First-principles data

compound; symmetry; functional; result
W2SiGe; C2/m, No. 12; r²SCAN; "density 13.02 g cm⁻³; average nearest-neighbour interatomic distance 2.549 angstrom; a-axis length 4.601 angstrom; b lattice parameter 3.249 angstrom; c lattice constant 7.995 angstrom; lattice angle β of the conventional cell 90.01 °"
Sn7Si; P3m1, No. 156; GGA-PBEsol; ΔE_f 0.1 eV atom⁻¹